Ti6O (P-31c) was studied in r²SCAN-L, where its calculated bandgap energy equals 0.0 eV.